We ran PBEsol on NiCoB2 [Pmn21] and found that its density of states within about 0.2 eV of the Fermi level is 0.453 states/eV per atom.
When NaBiTe2 [P4/mmm] is calculated with r2SCAN (remark: doubtful), the density of states within about 0.2 eV of the Fermi level is 0.186 states/eV per atom.
When MnCoPd<sub>3</sub>Ni<sub>3</sub> [P-4m2] (-1.5% (100) biaxial strain) is calculated with PBEsol, the density of states within about 0.2 eV of the Fermi level is 1.146 states/eV per atom, the spin polarisation near the Fermi level is -62.39 %, the largest spin moment on one atom is 3.457 μB, the energy relative to the unstrained cell is 3.929 meV/atom and the mean in-plane stress, positive in tension is -3.508 GPa.
When YSn2 [Fd-3m] is calculated with rSCAN, the density of states within about 0.2 eV of the Fermi level is 0.817 states/eV per atom.